Simulation summary

Nb$_4$SnSiC$_2$ (P$\bar{6}$m2) | DFT (r2SCAN) | electronic density of states at the Fermi level N(E$_F$) 0.51 per eV per atom
Ca$_2$AlTiSi$_2$O$_9$F (P1) | DFT (r2SCAN) | Pugh's ductility index (B/G) 1.77 | longitudinal acoustic velocity 8.20 km/s | sound velocity v$_T$ (shear mode) 4.65 km/s | mean sound velocity v$_m$ 5.17 km/s | Debye temperature 688 K | minimal lattice thermal conductivity (k$_{min}$) 1.9 W/m-K
KCoScBr$_6$ (potassium cobalt scandium bromide) (C2) | r2SCAN+U+rVV10 | K 3p orbital occupancy per atom 6.0 | potassium 3p band centre (filled states only, valence band top at zero) -11.95 eV | Co 3d orbital occupancy per atom 7.3 | cobalt 3d band centre (filled states only, valence band top at zero) -3.16 eV | Sc 3d orbital occupancy per atom 1.5 | Br 4p orbital occupancy per atom 5.5
Sc$_3$O$_3$(PO$_4$) (R3m) | DFT (r2SCAN) | electron effective mass m* 4.30 m_e
RbAgNpBr$_6$ (rubidium silver neptunium bromide) (P$\bar{3}$1c) | r2SCAN+rVV10 | hull distance 37 meV per atom | cohesion energy 3.43 eV per atom | mass density 4.50 g/cm^3 | heat of formation with spin-orbit effects included -1.443 eV per atom
intermetallic Fe$_2$Co$_3$Ir$_4$ (C2/m) | DFT (r2SCAN) | minimum iron–cobalt bond distance d$_{min}$ 2.47 angstrom | minimum iron–iridium bond distance d$_{min}$ 2.55 angstrom | minimum cobalt–iridium bond distance d$_{min}$ 2.58 angstrom
RbReO2F4 (P-421m) | r2SCAN+rVV10 | Rb-site V$_{zz}$ -1.54 ×10²¹ V/m² | asymmetry parameter of the electric field gradient at Rb 0.47 | Rb quadrupolar coupling constant C$_Q$ (absolute value) 4.98 MHz | highest NQR transition frequency for Rb 2.58 MHz | Re-site V$_{zz}$ 24.3 ×10²¹ V/m² | asymmetry parameter of the electric field gradient at Re 0.87
Y2FePt4Si3 (P-4m2) | DFT (r2SCAN) (remark: metallic, and in good metals electrons carry most of the heat) | Pugh's ductility index (B/G) 3.83 | longitudinal acoustic velocity 4.58 km/s | sound velocity v$_T$ (shear mode) 2.02 km/s | mean sound velocity v$_m$ 2.28 km/s | Debye temperature 263 K | minimal lattice thermal conductivity (k$_{min}$) 0.72 W/m-K